Calculated properties

At the DFT (PBEsol) level, BeRb2Cs2As2 [R-3m] shows a bulk modulus B of 15 GPa. According to DFT (PBEsol), Ni2FeMn3 [P4/mmm] (+3% biaxial strain parallel to (110)) (remark: without LO-TO splitting) has a highest optical phonon frequency at Γ of 275 cm-1. At the DFT (PBEsol) level, Sr5SSe4 [I4/mmm] shows a heat of formation of -2.10 eV/atom. At the r2SCAN+rVV10 level, ZnCu6Mo [P4/mmm] shows a heat of formation of 0.19 eV/atom. According to DFT (PBEsol), Al3GaInN5 [R3m] has an average electron effective mass of 0.23 m0. According to DFT-LDA, InAuPt2 [P4/mmm] has a heat of formation of -0.34 eV/atom. According to vdW-DF-cx, antiperovskite Co4N has a heat of formation of -0.05 eV/atom. At the rVV10 level, AgCuSe4O10 [P-1] shows a calculated Eg (direct) of 0.223 eV. At the SG4 level, InNiRhY [Imm2] shows a volume per atom of 17.2 A^3/atom. At the DFT-LDA level, HgZnSn2Sb4 [I-4] (+3% shear strain between [110] and [001]) shows a strain-induced change in total energy of 2.542 meV per atom and a τ of 0.835 GPa. According to MACE-MPA-0+D3(BJ) (machine-learned potential), Sc2Se3 [C2/m] has a volume per atom of 23.4 A^3/atom. At the hybrid DFT (HSE06) level, CsZnAs [P63/mmc] shows a ρ_calc of 4.837 g/cc, an average nearest-neighbor distance ⟨dNN⟩ of 2.932 angstrom, an a of 4.282 angstrom, a c of 11.81 angstrom and an average Cs-site bond length (12 nearest neighbors) of 3.852 angstrom. According to PET-OMat-S (machine-learned potential), Au2Cs2TeSe5 [C2] has a heat of formation of -0.51 eV/atom. According to DFT (r2SCAN), SnAg5 [P-62m] (-2% biaxial strain parallel to (0001)) has a volume per atom of 17.8 A^3/atom. At the HSE12 level, MgZrIrCo [F-43m] (+3% biaxial strain in the (110) plane) (remark: without LO-TO splitting) shows a highest optical phonon frequency at Γ of 321 cm-1. At the MACE-MPA-0 (machine-learned potential) level, Ga2ZnZr [P4/mmm] shows a shear modulus (VRH average) of 67.82 GPa, a polycrystalline Young's modulus (Hill) of 170.8 GPa, a single-crystal elastic constant C11 of 192.2 GPa, a single-crystal elastic constant C12 of 77.36 GPa, a single-crystal elastic constant C13 of 80.07 GPa and a single-crystal elastic constant C33 of 204.2 GPa.